1. trigonal Ni₂In₃ (P3̄m1, trigonal), (11-20) top surface, current along [0001], single crystal with fully diffuse surfaces: r2SCAN + a Boltzmann size-effect model (remark: not checked against measurements; its bulk resistivity comes from a calculation that missed its lab check) ρ(295 K) of a square wire, w = h = 5 nm 31.9 μΩ·cm, ρ(295 K) of a square wire, w = h = 10 nm 22.0 μΩ·cm, ρ(295 K) of a square wire, w = h = 20 nm 16.2 μΩ·cm
2. rutile GeO₂: DFT-HSE06 on-site IFC of Ge (softest axis) 23.2 eV/Å², middle eigenvalue of the on-site force-constant matrix of Ge 25.6 eV/Å², on-site force constant of Ge along the stiffest direction 39.7 eV/Å²
3. thermal ALD of CoAl on Al/Co-terminated CoAl(110) from CoCp2, then Al(N(CH3)2)3, then H2, doses: 10 Pa for 2 s then 100 Pa for 10 s then 100 Pa for 10 s, with 5 s purges: a mean-field microkinetic model on rev-vdW-DF2 (worse than guessing on published processes) (remark: this model missed its lab check; the model has no sink for the precursor's carbon, so any that stays limits growth; the cycles deposit an excess of the co-reactant's metal, with solid C favoured) net Al loading per cycle at T = 300 °C 1.5 atoms/nm², net Co loading per cycle at T = 300 °C 0.014 atoms/nm²
4. clean Cu(111), reaction AlMe2(OiPr) → AlMe(OiPr)* + Me* (AlMe2(OiPr) = isopropoxodimethylaluminium) at a full inhibitor layer of acetic acid (bound by AcOH → C2H3O2* + ½ H2; 6.7 per nm²), less one molecule per cell,, 1.48 nm² cell: r2SCAN+rVV10 (remark: an unconfirmed saddle; the inhibitors move aside, over an unknown barrier) TS bond length of the reacting Al–C pair 2.11 angstrom, TS bond length of the reacting Al–Cu pair 2.80 angstrom, TS bond length of the reacting C–Cu pair 2.59 angstrom